DFT results

[r2SCAN+rVV10] free-standing TiO2(110) thin film (rutile, P42/mnm, 6 cation layers), 2×1 cell, bare, 1 Be and 1 V_O per 38 Å² cell with Be substituted for Ti, dopants in the outermost cation layer (remark: this method missed its lab check): Be segregation energy relative to the film center, negative when favorable = -0.737 eV per Be
[r2SCAN+rVV10] a free-standing (-111) film of 6 cation layers cut from monoclinic (P21/c) Hf0.5Zr0.5O2, Hf and Zr in alternate planes, bare, doped with 1 Be for Hf and 1 O vacancy per 44 Å² cell, dopants in the outermost cation layer (remark: this method missed its lab check): Be segregation energy relative to the film center, negative when favorable = -2.192 eV per Be
[r2SCAN on r2SCAN+rVV10 geometries] freestanding (100)-oriented film of rocksalt MgO (Fm-3m, 7 cation layers thick), 3×3 lateral cell (79 Å²), no adsorbates, 1 substitutional Be at Mg sites, dopants in the subsurface cation layer (remark: the same calculation in r2SCAN+rVV10 missed its lab check): Be segregation energy relative to the film center, negative when favorable = -0.078 eV per Be